Within HSE06, on the structure from r²SCAN+U, MnNb2O6 in Pbcn is found to have an electronic dielectric constant of 4.83.
Within DFT (r2SCAN), Ni1 O4 V1 in C2/m, monoclinic is found to have an average volume per atom of 10.9 Å^3/atom.
Sc5Sb4Te in C2/m was studied in r²SCAN+rVV10, where its modulus of rigidity equals 44 GPa and its elastic modulus (E) equals 110 GPa.
Within DFT (r2SCAN), In3AlSb4 in P-43m is found to have a r2SCAN-calculated ε$_{inf}$ of 13.34.